DFT-PBEsol run on Li2VSe2 (space group Fmm2), +2% biaxial strain in the (001) plane finished: largest V–ligand distance in the first coordination shell = 2.516 Å, lattice strain perpendicular to the (001) planes = -1.630 %
DFT-PBE run on mercurous molybdate (space group I4/mmm, No. 139) (remark: doubtful) finished: lattice parameter c = 14.86 Å